Task: estimate the DFT-PBEsol result for ordered Cd0.5Zn0.5Se [R3m, rhombohedral].
Answer: Hill-averaged shear modulus GH 20.24 GPa, Young's modulus E in the Hill approximation 54.29 GPa, elastic modulus C11 86.52 GPa, elastic modulus C12 41.31 GPa and elastic modulus C13 39.06 GPa

Q: What does DFT-PBE give for Fe2Ga [Cmmm, orthorhombic]?
A: The density of states N(E) averaged over approximately EF ± 0.4 eV is 0.811 states/eV per atom and the maximum local spin moment is 1.938 μ_B.

Q: What does DFT-PBEsol give for AlB2N2P [P3m1, trigonal]?
A: The electron effective mass is 0.51 m0.

Task: estimate the DFT-PBEsol result for YScGaN3 [P3m1, trigonal] (+2% uniaxial strain along [11-20]).
Answer: harmonic mean of the directional hole effective masses 0.633 m0, energy relative to the unstrained structure 2.244 meV atom⁻¹ and σ (uniaxial, tension positive) 2.929 GPa